Calculations on MgSnAsP (Cc) with r2SCAN+rVV10 yield a density of 3.97 g/cm³ and a cohesive energy of 3.37 eV/atom.